Simulation summary

crystal, case, theory, remark, result
bare β-Si3N4(10-10), "etch step F2(g) → 2 F (each on 1 Si), with the surface's N-Si and N-Si and N-Si parted (F2 breaking its F-F bond), 1.32 nm² cell", RPBE//r²SCAN+rVV10, not checked against measurements, reaction energy (from the separated reactants to the product) -10.67 eV
reaction Hf(NH3)Cp2Cl* → HfCp2Cl* + NH3* on Hf/N-terminated HfN(100), -, optB88-vdW//rev-vdW-DF2, this method puts whole depositions too far uphill, reaction energy (each species adsorbed separately) -1.50 eV